Within HSE06, a vacancy–H defect pair (V_{N}–Hᵢ) in h-boron nitride in P6₃/mmc (at the measured lattice, charge -1, spin 1/2, about Cs symmetry, nucleus: B with 3 N at 1.42 to 1.43 Å, 2.39 Å from the atom with the most spin) (remark: in a test radical the isotropic part was over 25% off the all-electron value) is found to have an isotropic ¹¹B hyperfine coupling a of 5.12 MHz and an axial ¹¹B hyperfine coupling b (A∥ = a + 2b) of 3.54 MHz.